Calculated properties

crystal; symmetry; case; functional; remark; result
Ta2Cr2C3; No. 12; +3% biaxial strain in the (010) plane, other dimensions held; DFT-HSE06; -; calculated Eg 0.00 eV
V2ScLaO8; No. 119; -; WC; doubtful; hole eff. mass (directional harmonic avg.) 1.463 m0
FePdP; P4/nmm; -; DFT (LDA); doubtful: it includes the strain energy of another functional's geometry; ΔEf -0.59 eV atom⁻¹
Ta3ZrGe2; No. 107; -; DFT-r2SCAN; -; ΔEf -0.50 eV atom⁻¹